{"compound": "rhombohedral Cu₃BO₃", "space_group": "R3̄c", "method": "DFT-r2SCAN", "mass density [g/cm³]": 5.05, "E_compound − E_competing phases [meV/atom]": 96}
{"compound": "rhombohedral TlNbI₆", "space_group": "R3", "method": "r2SCAN+rVV10", "mass density [g/cm³]": 5.47, "E_compound − E_competing phases [meV/atom]": 16, "cohesive energy per atom [eV atom⁻¹]": 2.79}
{"compound": "Bi2PdO4", "space_group": "P4/ncc", "method": "DFT-PBEsol", "mass density [g/cm³]": 9.03, "E_compound − E_competing phases [meV/atom]": 3, "measured": "density 8.7 g/cm³ (CuBi2O4 type)"}
{"compound": "monoclinic BaGeSi", "space_group": "P2₁/m", "method": "DFT-r2SCAN", "mass density [g/cm³]": 4.38, "E_compound − E_competing phases [meV/atom]": 1, "cohesive energy per atom [eV atom⁻¹]": 4.07}
{"compound": "tetragonal PoTe₄At₅", "space_group": "I4/mmm", "method": "DFT-r2SCAN", "mass density [g/cm³]": 6.63, "E_compound − E_competing phases [meV/atom]": 326, "total density of states (TDOS) at EF [per eV per atom]": 0.64}
{"compound": "monoclinic Ag₂Zn₂ThSiO₄(AsO₄)₂", "space_group": "C2/c", "method": "DFT-r2SCAN", "mass density [g/cm³]": 6.18, "E_compound − E_competing phases [meV/atom]": 48, "cohesive energy per atom [eV atom⁻¹]": 4.86}
{"compound": "RhBO3", "space_group": "Cmcm", "method": "DFT-r2SCAN", "mass density [g/cm³]": 5.68, "E_compound − E_competing phases [meV/atom]": 75, "cohesive energy per atom [eV atom⁻¹]": 5.71}
{"compound": "hexagonal CsTiBO₄", "space_group": "P6₃mc", "method": "DFT-r2SCAN", "mass density [g/cm³]": 3.92, "cohesive energy per atom [eV atom⁻¹]": 6.07}
{"compound": "monoclinic BaLa₂TiO₆", "space_group": "Pc", "method": "DFT-r2SCAN", "mass density [g/cm³]": 6.17, "E_compound − E_competing phases [meV/atom]": 85, "cohesive energy per atom [eV atom⁻¹]": 6.62}
{"compound": "monoclinic MgGa₂Si₂As₄", "space_group": "C2/m", "method": "r2SCAN+rVV10", "mass density [g/cm³]": 4.26, "E_compound − E_competing phases [meV/atom]": 84, "cohesive energy per atom [eV atom⁻¹]": 3.60}
{"compound": "RuPtAl2", "space_group": "P4/mmm", "method": "DFT-r2SCAN", "mass density [g/cm³]": 10.68, "E_compound − E_competing phases [meV/atom]": -22, "cohesive energy per atom [eV atom⁻¹]": 5.80, "total density of states (TDOS) at EF [per eV per atom]": 0.14}
{"compound": "monoclinic Fe₂CrTi₂O₈", "space_group": "Pc", "method": "r2SCAN+U", "mass density [g/cm³]": 4.85, "E_compound − E_competing phases [meV/atom]": 65}
{"compound": "rhombohedral ordered In₀.₅Ga₁.₅O₃", "space_group": "R3̄", "method": "DFT-r2SCAN", "mass density [g/cm³]": 6.69, "cohesive energy per atom [eV atom⁻¹]": 4.74}
{"compound": "rhombohedral NiPtO₃", "space_group": "R3̄", "method": "DFT-r2SCAN", "mass density [g/cm³]": 9.55, "E_compound − E_competing phases [meV/atom]": 20, "cohesive energy per atom [eV atom⁻¹]": 4.61}
{"compound": "rhombohedral KGeSb", "space_group": "R3m", "method": "r2SCAN+rVV10", "mass density [g/cm³]": 4.10, "E_compound − E_competing phases [meV/atom]": 38, "cohesive energy per atom [eV atom⁻¹]": 2.93}
{"compound": "monoclinic Ag₂NiTeO₅", "space_group": "C2/m", "method": "r2SCAN+U", "mass density [g/cm³]": 6.41, "E_compound − E_competing phases [meV/atom]": 19}